Computed values

Crystal	Space group	Functional	Remark	Formation energy referenced to the R-3m phases of Sb<sub>2</sub>SeTe<sub>2</sub> and Bi<sub>2</sub>SeTe<sub>2</sub> [meV per atom]
monoclinic BiSb<sub>3</sub>Se<sub>2</sub>Te<sub>4</sub>	Pm	TM	doubtful: it includes the strain energy of another functional's geometry	2.402